First-principles data

| Crystal | Space group | Case | Method | Calculated smallest direct gap [eV] |
|---|---|---|---|---|
| (11-20)-oriented ilmenite magnesium metastannate surface | - | 10.7 Å thin film | HSE06 hybrid DFT | 2.779 |
| (001)-oriented orthorhombic tin(II) fluoride surface | - | 16.3 Å thin film | HSEsol | 4.821 |
| Pb3CdS4 | R-3m | - | HSE06 hybrid DFT | 1.091 |
| HfZrN2Cl2 | R3m | sheet, 1 layer | PBE+D3(BJ) | 2.296 |